Formula; Symmetry; System; Theory; Remark; Result
In2Bi; Fm-3m; -; vdW-DF-cx; -; N(E) within ~0.2 eV of EF 0.736 states/eV per atom
Hf5C4O; #166; -2% strain applied along the [11-20] axis; HSE12; -; N(E) within ~0.2 eV of EF 0.224 states/eV per atom
Sc2GeAt2; #166; (0001)-plane biaxial strain: -2%; r2SCAN+D3(BJ); -; "N(E) within ~0.2 eV of EF 0.123 states/eV per atom; strain-induced change in total energy 8.415 meV atom⁻¹; avg. in-plane stress (+ = tension) -2.165 GPa"
Ni3Cu3Mo4; #156; constrained to the Mo4Ru3Ni3 lattice; optPBE-vdW; -; "N(E) within ~0.2 eV of EF 0.880 states/eV per atom; maximum atom-resolved spin moment 0.001 μ_B"
CoRu2Mo; #25; -; r2SCAN+rVV10; -; N(E) within ~0.2 eV of EF 0.795 states/eV per atom
ReMnSr2O6; #225; under 4 GPa; DFT-PBEsol; doubtful; "N(E) within ~0.2 eV of EF 0.324 states/eV per atom; spin polarisation of the electronic states near the Fermi level -7.14 %; maximum atom-resolved spin moment 2.681 μ_B"
Ca4Se3; R-3m; +1.5% biaxial strain in the (11-20) plane, other dimensions held; DFT-r2SCAN; -; "N(E) within ~0.2 eV of EF 0.144 states/eV per atom; strain-induced change in total energy 3.628 meV atom⁻¹; avg. in-plane stress (+ = tension) 1.381 GPa"
Ir3Ru; #221; constrained to the FeIr3 lattice; DFT-HSE06; -; N(E) within ~0.2 eV of EF 0.626 states/eV per atom